crystal  space group  functional  result
Cu5ZnO8  #216  r2SCAN  density of states within about 0.4 eV of the Fermi level 0.349 states/eV per atom; spin polarisation near the Fermi level 56.53 %; largest spin moment on one atom 0.949 μB
Nb3Ir5  Amm2  revTPSS  density of states within about 0.4 eV of the Fermi level 0.676 states/eV per atom